First-principles data

With r2SCAN, we obtain for lattice diffusion of Co in fcc Rh (remark: this method missed its lab check) an energy difference between substitutional Co and the most stable state of Co there of 0.00 eV and a ΔE(Co_Rh–V_Rh) vs. the lowest-energy Co configuration there of 1.79 eV.